ordered Ga₀.₅Al₀.₅N (Pmmn) (-3% biaxial strain in the (100) plane, other dimensions held) was studied in vdW-DF-C09, where its computed Eg (direct) equals 2.297 eV. ordered W₀.₅Mo₀.₅Pt (Pmmm) (on the lattice of WMoRh2) was studied in LAK (remark: doubtful), where its average electron speed at the Fermi level equals 3.527 10⁵ m/s.